* TiSn3O8 (Immm), +2% biaxial strain in the (001) plane, other dimensions held: HSE06 mean distance to the nearest neighbour 2.030 Å, shortest distance from Ti to its first shell of neighbours 1.980 Å, longest distance from Ti to its first shell of neighbours 2.047 Å
* ordered Hf0.8Ti0.2C (R-3m): vdW-DF3-opt1 formation energy -1.02 eV per atom